First-principles data

Calculations on Ta(CH3C(CH2)(CH3)N) adsorbed on N-terminated ε-TaN(10-11) with rev-vdW-DF2 yield a shortest bond from adsorbate Ta to surface N of 1.98 Å, a shortest bond from adsorbate Ta to surface Ta of 2.76 Å, a shortest bond from adsorbate C to surface Ta of 2.33 Å, a shortest bond from adsorbate H to surface Ta of 2.16 Å, a shortest bond from adsorbate N to surface Ta of 2.25 Å and a longest C-C bond length within the adsorbate of 1.57 Å.